formula	space group	case	method	surface energy [J/m²]
Al2AgNi (11-20)	R3m, no. 160	5.7 Å film	EAM (force field)	1.2